First-principles data

| Crystal | Symmetry | Case | Functional | Remark | Result |
|---|---|---|---|---|---|
| TiNbN2 | P-6m2, No. 187 | +3% [0001] uniaxial strain, lateral dimensions fixed | optB88-vdW | - | DOS within ~0.2 eV of EF 0.467 states/eV per atom; average electron speed at the Fermi level 3.358 10⁵ m/s; strain energy per atom 17.18 meV/atom; uniaxial stress (+ tensile, − compressive) 17.61 GPa |
| Bi2RuFeO6 | R3, No. 146 | - | DFT-r2SCAN | not the ground state | DOS within ~0.2 eV of EF 0.597 states/eV per atom; spin polarization ratio near the Fermi energy 2.35 %; maximum local spin moment 3.925 μB |
| ordered W0.25Mo0.75N | C2/m, No. 12 | - | DFT-PBEsol | - | DOS within ~0.2 eV of EF 0.441 states/eV per atom |
| TiNbO4 | I-4m2 | +1.12% shear strain between [100] and [001] | SCAN | - | DOS within ~0.2 eV of EF 0.443 states/eV per atom; spin polarization ratio near the Fermi energy 73.52 %; maximum local spin moment 0.467 μB |
| Zn3Bi | I4/mmm | - | DFT-r2SCAN | - | DOS within ~0.2 eV of EF 0.290 states/eV per atom; average electron speed at the Fermi level 13.73 10⁵ m/s |
| ordered Ge0.25Si0.75C | R3m, No. 160 | - | optB88-vdW | doubtful: it relaxed to a cell whose proportions differ from the given one's by over 8% | DOS within ~0.2 eV of EF 0.146 states/eV per atom |
| 1T-IrTe2 | - | +0.75% isotropic strain within the (11-20) plane | PBE+D3(BJ) | - | DOS within ~0.2 eV of EF 0.573 states/eV per atom; average electron speed at the Fermi level 5.933 10⁵ m/s; strain energy per atom 0.832 meV/atom; average in-plane normal stress (+ tensile, − compressive) 0.743 GPa |
| Ti4MoAl3 | Cm, No. 8 | -2% isotropic strain within the (100) plane | DFT-PBEsol | doubtful: the average over energy may be far from the value at the Fermi level itself, and can even change the other way | DOS within ~0.2 eV of EF 0.812 states/eV per atom |
| AgTl | P4/mmm | on the lattice of AgCd | RPBE | - | DOS within ~0.2 eV of EF 0.344 states/eV per atom |
| Ti5Se4 | I4/m, No. 87 | -0.75% isotropic strain within the (001) plane | DFT-PBE | - | DOS within ~0.2 eV of EF 0.730 states/eV per atom; strain energy per atom 1.036 meV/atom; average in-plane normal stress (+ tensile, − compressive) -1.333 GPa |
| AuAg2In2 | Aea2, No. 41 | P = 4 GPa | DFT-PBE | doubtful | DOS within ~0.2 eV of EF 0.372 states/eV per atom |
| AgSn | Pm-3m, No. 221 | - | DFT (LDA) | - | DOS within ~0.2 eV of EF 0.371 states/eV per atom |
| ZrTa4C5 | R-3m | at 5 GPa | DFT-PBEsol | - | DOS within ~0.2 eV of EF 0.274 states/eV per atom |
| VWGeSi3 | Amm2 | - | DFT-PBE | - | DOS within ~0.2 eV of EF 0.338 states/eV per atom |
| InBaH3 | Pm-3m, No. 221 | - | DFT (LDA) | - | DOS within ~0.2 eV of EF 0.396 states/eV per atom |
| IrAgGa6 | P-6m2 | at 6 GPa | optB88-vdW | - | DOS within ~0.2 eV of EF 0.387 states/eV per atom |